crystal, space group, system, functional, remark, result
hexagonal Ti3MgN2, "P6_3/mmc, No. 194", -, LDA, -, mean density of states in a window of roughly ±0.4 eV centred on E_F 0.523 states/eV per atom
orthorhombic Nb6Mo2WPt3, "Immm, No. 71", -, PBEsol, "doubtful: the cells may differ in a second way, such as a distortion that only some of them made, so their differences needn't come from the stated change", mean density of states in a window of roughly ±0.4 eV centred on E_F 1.021 states/eV per atom; highest phonon frequency at q = 0 for the cell used in the calculation 227.3 cm^-1
orthorhombic Ta4Nb2Mo, "Cmmm, No. 65", -, AM05, -, mean density of states in a window of roughly ±0.4 eV centred on E_F 0.962 states/eV per atom
hexagonal Cd3AlB8, "P6/mmm, No. 191", -, LDA, -, mean density of states in a window of roughly ±0.4 eV centred on E_F 0.182 states/eV per atom
monoclinic Ti4RuPtSi4, "C2/m, No. 12", -, LDA, -, mean density of states in a window of roughly ±0.4 eV centred on E_F 0.740 states/eV per atom
Ca2AlF8, C2/m, +3% shear strain between [100] and [010], r²SCAN, -, mean density of states in a window of roughly ±0.4 eV centred on E_F 1.055 states/eV per atom; E_strained − E_unstrained 0.568 meV atom⁻¹; stress in shear 0.478 GPa
orthorhombic HfMoZrCN2, "Cmcm, No. 63", pressure: 4 GPa, rSCAN, -, mean density of states in a window of roughly ±0.4 eV centred on E_F 0.523 states/eV per atom
rhombohedral SrAuO2, "R-3m, No. 166", -, HSE06, -, mean density of states in a window of roughly ±0.4 eV centred on E_F 1.069 states/eV per atom
orthorhombic TiTa2Mo, "Immm, No. 71", -, HSE06, -, mean density of states in a window of roughly ±0.4 eV centred on E_F 0.868 states/eV per atom
monoclinic In5N2PSb2, "Cm, No. 8", -, PBEsol, -, mean density of states in a window of roughly ±0.4 eV centred on E_F 0.184 states/eV per atom
orthorhombic CaCuZn2Sn, "Fmm2, No. 42", -, N12, doubtful: it relaxed to a cell whose proportions differ from the given one's by over 8%, mean density of states in a window of roughly ±0.4 eV centred on E_F 0.403 states/eV per atom
Ti3MoCo2, P4/mmm, -, SCAN, -, mean density of states in a window of roughly ±0.4 eV centred on E_F 0.869 states/eV per atom
tetragonal Ta2PdSb3, "P-4m2, No. 115", -, PBEsol, -, mean density of states in a window of roughly ±0.4 eV centred on E_F 0.586 states/eV per atom
orthorhombic Ca2MgAg, "Cmmm, No. 65", -, r²SCAN, -, mean density of states in a window of roughly ±0.4 eV centred on E_F 0.727 states/eV per atom; highest phonon frequency at q = 0 for the cell used in the calculation 197.2 cm^-1
orthorhombic V2Ag5Au3, "Amm2, No. 38", -, HSE06, "doubtful: the cells may be in different spin or electronic states, so their differences needn't come from the stated change", mean density of states in a window of roughly ±0.4 eV centred on E_F 0.262 states/eV per atom
triclinic Sr2MgAlIn2, "P1, No. 1", -, r2SCAN+D3(BJ), -, mean density of states in a window of roughly ±0.4 eV centred on E_F 0.390 states/eV per atom
Li3MgZn6Al2, R3m, -, PBEsol, -, mean density of states in a window of roughly ±0.4 eV centred on E_F 0.241 states/eV per atom; highest phonon frequency at q = 0 for the cell used in the calculation 382.1 cm^-1
tetragonal ReSn4, "I4/mmm, No. 139", -, HSE12s, -, mean density of states in a window of roughly ±0.4 eV centred on E_F 0.240 states/eV per atom
BaNiO3, Pm-3m, -, PBEsol+U, -, mean density of states in a window of roughly ±0.4 eV centred on E_F 0.598 states/eV per atom; largest on-site spin moment 1.319 μB
monoclinic ZrTaAlC, "Cm, No. 8", -, r2SCAN+SOC, -, mean density of states in a window of roughly ±0.4 eV centred on E_F 0.329 states/eV per atom; energy relative to the composition-weighted average of Zr2AlC and Ta2AlC in their R3m forms 6.298 meV atom⁻¹
La6Zr3O2, I4/mmm, -, r²SCAN, -, mean density of states in a window of roughly ±0.4 eV centred on E_F 1.185 states/eV per atom
trigonal ZrTi4VN6, "P3m1, No. 156", -, optPBE-vdW, -, mean density of states in a window of roughly ±0.4 eV centred on E_F 0.520 states/eV per atom
rhombohedral SnSi13, "R3m, No. 160", using the GeSi13 cell parameters, r²SCAN, -, mean density of states in a window of roughly ±0.4 eV centred on E_F 0.068 states/eV per atom
TaWV2S8, Pmm2, "+2.4% biaxial strain in the (010) plane, other dimensions held", rVV10, -, mean density of states in a window of roughly ±0.4 eV centred on E_F 0.471 states/eV per atom; near-E_F spin polarization -15.08 %; largest on-site spin moment 1.131 μB; E_strained − E_unstrained 14.97 meV atom⁻¹; mean biaxial stress (tension positive) 5.087 GPa
HfZrAu4Cu2Zn4, C2/m, -, AM05, -, mean density of states in a window of roughly ±0.4 eV centred on E_F 0.480 states/eV per atom
trigonal Hf2TiPt9, "P-3m1, No. 164", -0.75% (0001) biaxial strain, PBEsol, -, mean density of states in a window of roughly ±0.4 eV centred on E_F 0.449 states/eV per atom; E_strained − E_unstrained 2.852 meV atom⁻¹; mean biaxial stress (tension positive) -3.986 GPa
Au6Bi3Te2Se, Cm, -, r²SCAN, -, mean density of states in a window of roughly ±0.4 eV centred on E_F 0.374 states/eV per atom; modulus of rigidity (Hill average) 16.99 GPa; Young's modulus E in the Hill approximation 46.59 GPa; Voigt-Reuss-Hill Poisson ratio ν_VRH 0.371; longitudinal wave velocity of the polycrystalline aggregate 2.622 km/s; transverse acoustic velocity v_T in polycrystalline form 1.186 km/s
Ga2PN, P4/mmm, -, LDA, -, mean density of states in a window of roughly ±0.4 eV centred on E_F 0.389 states/eV per atom; highest phonon frequency at q = 0 for the cell used in the calculation 406.2 cm^-1
AlB2-type zirconium diboride, -, -, LDA (VWN), -, mean density of states in a window of roughly ±0.4 eV centred on E_F 0.106 states/eV per atom
Ga3AlNSb3, Pm, -, HISS, -, mean density of states in a window of roughly ±0.4 eV centred on E_F 0.079 states/eV per atom
HfZrTiN3, P-3m1, -, PBEsol, -, mean density of states in a window of roughly ±0.4 eV centred on E_F 0.337 states/eV per atom; modulus of rigidity (Hill average) 170.9 GPa; Young's modulus E in the Hill approximation 424.8 GPa; elastic tensor component C11 485.8 GPa; elastic tensor component C12 143.9 GPa; elastic tensor component C13 190.5 GPa
Sr2Ca2Ru4SiGe3, I4mm, +1.6% biaxial strain in the (001) plane, MS-B86bl, -, mean density of states in a window of roughly ±0.4 eV centred on E_F 0.383 states/eV per atom